With DFT (r2SCAN), we obtain for tetragonal Ca1 N1 Zn1 [P4/nmm] a D<sub>calc</sub> of 4.23 g/cm3, a cohesive energy of 3.38 eV per atom and a DOS at the Fermi level of 0.416 per eV per atom.
Calculations on monoclinic In1 Pt1 [C2/m] with DFT (r2SCAN) yield a D<sub>calc</sub> of 13.65 g/cm3, a formation energy ΔE<sub>cp</sub> relative to the most competing phases of 54 meV per atom, a cohesive energy of 4.61 eV per atom and a DOS at the Fermi level of 0.33 per eV per atom.
With r²SCAN+U, we obtain for monoclinic Ga1 O32 Ti15 [Cm] a D<sub>calc</sub> of 3.92 g/cm3 and a formation energy ΔE<sub>cp</sub> relative to the most competing phases of 34 meV per atom.
With DFT (r2SCAN), we obtain for rhombohedral O3 Po1 Sr1 [R-3] a D<sub>calc</sub> of 6.61 g/cm3, a formation energy ΔE<sub>cp</sub> relative to the most competing phases of -21 meV per atom and a cohesive energy of 4.47 eV per atom.